Computed values

[DFT-LDA] CsLi2As (space group No. 166): harmonic average of the effective mass of holes over crystal directions = 0.337 m_0
[HSE] Nb2PtNi (space group No. 123): formation enthalpy = -0.4 eV per atom
[GGA-PBEsol] BiMoN3 (space group No. 26): B0 = 93 GPa
[r2SCAN+D3(BJ)] NbBSe (space group No. 166), +1.5% uniaxial strain parallel to [1-100] (remark: without LO-TO splitting): maximum zone-center phonon frequency (no LO-TO splitting) = 674 cm⁻¹
[GGA-PBEsol] Ba2Al4Si3Ge (space group No. 115): electron-phonon resistivity at 300 K = 21 μΩ-cm
[GGA-PBEsol] AlB3P2As2 (space group P3m1), -1% biaxial strain in the (0001) plane: lowest zone-center optical phonon frequency (negative if imaginary) = 59.80 cm⁻¹
[GGA-PBEsol] titanium orthosilicate (space group No. 109): electron effective mass = 1.87 m_0
[HSE] ZrPd2O6 (space group P-31m), +1% uniaxial strain along [1-100]: computed direct band gap = 2.707 eV
[GGA-PBEsol] SnGe3Pb6 (space group No. 119): electronic DOS in a window of about ±0.2 eV centered on the Fermi energy = 0.226 states/eV per atom, VRH shear modulus G = 14.40 GPa, Young's modulus (Voigt–Reuss–Hill average) = 38.25 GPa, second-order elastic constant C11 = 59.24 GPa, second-order elastic constant C12 = 21.03 GPa, second-order elastic constant C13 = 31.17 GPa
[SCAN+rVV10] Li2GeSe3 (space group Cc) (remark: doubtful: it includes the strain energy of another functional's geometry): formation enthalpy = -0.9 eV per atom
[PET-MAD-S 1.6 (machine-learned potential)] Ge2STe (space group No. 8), under biaxial strain of -1% in the (001) plane (remark: doubtful: it relaxed to a cell whose proportions differ from the given one's by over 8%): cell volume per atom = 25 Å^3/atom
[PET-OMAD-S (machine-learned potential)] Hf3TiRh2 (space group No. 99), under biaxial strain of -2.25% in the (001) plane: strain energy per atom = 9.259 meV per atom, average of the two in-plane principal stresses (tension taken as positive) = -3.481 GPa
[mBEEF] CsRb2PF6 (space group No. 146): electron effective mass = 1.48 m_0
[GGA-PBEsol] In5N4As (space group No. 44): transverse elastic wave velocity in the polycrystal = 2.504 km/s, Debye temperature from elastic wave velocities = 322.5 K
[r²SCAN] Ba2Li3Al (space group Cm), on the lattice of Ba2Zn3Al (remark: doubtful: the average over energy may be far from the value at the Fermi level itself, and can even change the other way): electronic DOS in a window of about ±0.2 eV centered on the Fermi energy = 0.561 states/eV per atom
[GGA-PBEsol] trirutile-type MgBi2O6, under biaxial strain of -0.5% in the (001) plane (remark: without LO-TO splitting): maximum zone-center phonon frequency (no LO-TO splitting) = 649 cm⁻¹
[r²SCAN] CuNbO3 (space group No. 12) (remark: doubtful): static dielectric constant = 18
[r²SCAN] GaAl3As2Sb2 (space group No. 115): harmonic average of the effective mass of holes over crystal directions = 0.199 m_0
[r²SCAN] Sr2Zn2In2Al3Ga (space group C2) (remark: without LO-TO splitting): maximum zone-center phonon frequency (no LO-TO splitting) = 320 cm⁻¹
[GGA-PBEsol] MgSbAs (space group No. 24): longitudinal sound velocity vl (polycrystalline) = 3.347 km/s, transverse elastic wave velocity in the polycrystal = 1.767 km/s, Debye temperature from elastic wave velocities = 197.7 K
[r2SCAN+SOC] LiBa4B3N6 (space group No. 229): cell volume per atom = 17 Å^3/atom
[LDA+U] aluminum orthoarsenate (space group No. 216): computed direct band gap = 4.009 eV
[HSE] AgAl4 (space group No. 166): lowest zone-center optical phonon frequency (negative if imaginary) = 73.77 cm⁻¹
[r²SCAN] ScAl3N4 (space group No. 160), (0001)-plane biaxial strain: +1.5%, cell clamped out of plane (remark: without LO-TO splitting): maximum zone-center phonon frequency (no LO-TO splitting) = 811 cm⁻¹
[r2SCAN+SOC] IrPt3Rh4 (space group No. 166), pressurized to 1.5 GPa: cell volume per atom = 14 Å^3/atom
[PET-OMat-S (machine-learned potential)] Cu2InGaSe3S (space group No. 8): VRH shear modulus G = 25.02 GPa, Young's modulus (Voigt–Reuss–Hill average) = 65.89 GPa, max. Γ phonon freq. (computed cell) = 297.9 cm⁻¹, energy of mixing ΔE_mix (reference states: Cu2InGaS4 and Cu2InGaSe4, both in space group I-42m) = 3.035 meV per atom, ν_VRH = 0.316, longitudinal sound velocity vl (polycrystalline) = 4.214 km/s
[r²SCAN] CsRbZn2P2 (space group No. 164): computed direct band gap = 1.104 eV
[r2SCAN-L] indium monobismuthide (space group No. 129), (001)-plane biaxial strain: +2.4%, cell clamped out of plane (remark: doubtful): electronic DOS in a window of about ±0.2 eV centered on the Fermi energy = 0.350 states/eV per atom
[optB88-vdW] Al5N2As3 (space group No. 160): cell volume per atom = 18 Å^3/atom
[HSE06+BSE] InAlMo2O8 (space group No. 164), under biaxial strain of +1% in the (0001) plane: binding energy E_bind of the lowest momentum-direct exciton = 1.124 eV, lowest optically allowed excitonic transition energy = 3.127 eV, BSE refractive index at 589 nm = 2.167
[GGA-PBEsol] GaAl4Sb5 (space group No. 119): transverse elastic wave velocity in the polycrystal = 2.559 km/s, Debye temperature from elastic wave velocities = 275.3 K
[GGA-PBEsol] KBC (space group No. 194) (remark: without LO-TO splitting): maximum zone-center phonon frequency (no LO-TO splitting) = 925 cm⁻¹